First-principles data

When an O atom (bonded to H and C, and to Ti of the surface) of intact adsorbed iPrOH on bare C54-TiSi2(001) (coverage 0.64 per nm²) is calculated with RPBE ΔSCF on r2SCAN+rVV10 geometries (remark: its lab check passed, but had no case like this; the thin slab distorts; the surface is metastable, as it has a lower form), the core-level O 1s binding energy (from the Fermi level, calibrated to one measured line) is 534.00 eV.

We ran r2SCAN on O-deficient orthorhombic Pca2_1 Hf0.25Zr0.75O2 with uncompensated vacancies on 1.56% of the O sites (fully relaxed at zero stress, one Zr24Hf8O63 special quasirandom structure, uniform switching path that exchanges the polar and spacer layers) (remark: not checked against measurements) and found that its switching barrier is 49.6 meV per formula unit, its energy of the reversed state relative to the start, with the dopants left in place is 8.5 meV per formula unit and its spontaneous polarization (half the charge switched along c) is 52.2 μC/cm².

We ran HISS on Ga on Si's site next to interstitial H in alpha-quartz SiO2 in P3221 (net spin 0 μB at charge 0 and 1 μB at charge -1) (remark: it has rearranged away from the named sites; one charge is never the lowest (negative U); such values missed their lab check) and found that its vertical photoionization energy (electron release from charge -1) is 3.80 eV and its vertical emission energy if radiative (hole capture at charge -1) is 5.17 eV.

When polar orthorhombic (Pca21) HfO2 with Y on 3.12% of the cation sites and Nb on 3.12% of the cation sites (stress-free, one quasi-random Hf30YNbO64 cell, uniform polarization reversal through the tetragonal structure) is calculated with LDA (remark: not checked against measurements), the switching barrier is 70.1 meV per formula unit, the energy of the reversed state relative to the start, with the dopants left in place is -1.5 meV per formula unit and the spontaneous polarization (half the charge switched along c) is 56.7 μC/cm².